Formula; Symmetry; Case; Theory; Remark; Result
HfNb3; Cmcm; -; DFT (r2SCAN); -; "ε2 at 3 eV excluding the intraband (Drude) term 17; ε2 at 5 eV excluding the intraband (Drude) term 15"
SrCo3(PO4)3; Imma; -; hybrid DFT (HSE06); -; size of the largest magnetic moment inside any cobalt atomic sphere 3.13 Bohr magnetons
KBa4Np3O12; R-3; -; r2SCAN+U; -; "size of the spin moment per neptunium atom with spin-orbit interaction included 1.58 Bohr magnetons; net spin magnetisation including spin-orbit coupling 5.64 μB per formula unit"
Fe5CoPt2; I4/mmm; -; DFT (r2SCAN); -; "average Bader charge of Fe 0.49 e; average Bader charge of Co 0.03 e; average Bader charge of Pt -1.24 e"
Sc4SbTeSe2; P2/m; Mössbauer hyperfine parameters of 121Sb; DFT (r2SCAN); -; "isomer shift (IS) at the Sb site relative to InSb 1.56 mm/s; nuclear quadrupole coupling constant of antimony 0.26 mm/s; Vzz at the Sb nucleus -0.60 ×10²¹ V/m²; antimony electric field gradient (EFG) asymmetry parameter 0.23"
Mn2CoSn3; Cmmm; -; DFT (r2SCAN); -; theoretical energy band gap 0.00 eV
Ti2Ni2GeSb; I-42d; -; DFT (r2SCAN); -; "Vzz at the Sb nucleus 2.14 ×10²¹ V/m²; antimony electric field gradient (EFG) asymmetry parameter 0.00; unsigned quadrupole coupling constant (QCC) of Sb 28.1 MHz; highest pure quadrupole resonance frequency of antimony 8.44 MHz"
CrMnFeGe; F-43m; -; DFT (r2SCAN); metallic, and in good metals electrons carry most of the heat; "Pugh's ratio B/G 2.11; longitudinal acoustic velocity 5.35 km s⁻¹; sound velocity vT (shear mode) 2.88 km s⁻¹; vm 3.22 km s⁻¹; θD 411 K; κph,min 1.1 W/m·K"